Simulation summary

| crystal | case | method | remark | result |
|---|---|---|---|---|
| gaseous CaI2 | name: calcium diiodide | PBE0-D3(BJ)//ωB97X-D3(BJ) | not checked against measurements | vertical IP 8.81 eV; adiabatic ionization potential with rearrangement of the cation 8.38 eV; adiabatic electron affinity (EA_a) 1.30 eV |
| gaseous Sn(NEtMe) | name: (ethylmethylamido)tin | r²SCAN-D4//ωB97X-D3(BJ) | not checked against measurements | vertical IP 6.35 eV; adiabatic ionisation energy 6.16 eV; EA (vertical) 0.59 eV; adiabatic electron affinity (EA_a) 0.79 eV; VDE of the anion 1.02 eV |
| gaseous WCl5(NHMe2) | name: pentachloro(dimethylamine)tungsten | PBE0-D3(BJ)//ωB97X-D3(BJ) | not checked against measurements | vertical IP 8.07 eV; adiabatic ionisation energy 7.92 eV; EA (vertical) 2.82 eV; adiabatic electron affinity (EA_a) 3.08 eV; VDE of the anion 3.28 eV |
| gaseous Co(CO)(NO)(OH2) | name: aqua(carbonyl)(nitrosyl)cobalt | CCSD(T)//ωB97X-D3(BJ) | not checked against measurements | vertical IP 6.99 eV; adiabatic ionisation energy 6.82 eV; EA (vertical) 0.37 eV; adiabatic EA (anion relaxes to weakly associated fragments) 0.94 eV |
| gaseous Sn(O2CH) | name: (formato)tin | PBE0-D3(BJ)//ωB97X-D3(BJ) | not checked against measurements | vertical IP 7.02 eV; adiabatic ionisation energy 6.94 eV; EA (vertical) 0.55 eV; AEA (anion rearranges) 1.02 eV; vertical electron detachment energy of the rearranged anion 1.56 eV |
| gaseous GeMe4 | name: tetramethylgermane | PBE0-D3(BJ)//ωB97X-D3(BJ) | not checked against measurements | vertical IP 9.83 eV; adiabatic ionisation energy 8.87 eV |
| gaseous Nb(O)H3 | name: trihydridooxoniobium | r²SCAN-D4//ωB97X-D3(BJ) | not checked against measurements | vertical IP 11.30 eV; adiabatic ionization potential with rearrangement of the cation 8.33 eV; EA (vertical) 1.07 eV; adiabatic electron affinity (EA_a) 1.49 eV; VDE of the anion 1.79 eV |
| gaseous TeH(NHMe) | name: hydrido(methylamido)tellurium | PBE0-D3(BJ)//ωB97X-D3(BJ) | not checked against measurements | vertical IP 8.43 eV; adiabatic ionisation energy 7.67 eV; adiabatic EA (anion relaxes to weakly associated fragments) 0.57 eV; VDE (anion optimizes to a loose complex of fragments) 2.35 eV |
| gaseous TiCpCl3 | name: trichloro(cyclopentadienyl)titanium | PBE0-D3(BJ)//ωB97X-D3(BJ) | not checked against measurements | vertical IP 9.52 eV; adiabatic ionisation energy 9.18 eV; EA (vertical) 1.66 eV; adiabatic electron affinity (EA_a) 2.15 eV; VDE of the anion 2.47 eV |
| gaseous Si(GeH3)F3 | name: trifluoro(germyl)silane | r²SCAN-D4//ωB97X-D3(BJ) | this method's mean absolute error is over its lab check's limit | vertical IP 11.29 eV |
| gaseous SiH3(CH2tBu) | name: (neopentyl)silane | r²SCAN-D4//ωB97X-D3(BJ) | not checked against measurements | vertical IP 9.99 eV; adiabatic ionisation energy 9.14 eV |
| gaseous OsCp2 | name: bis(cyclopentadienyl)osmium | r²SCAN-D4//ωB97X-D3(BJ) | - | vertical IP 7.00 eV |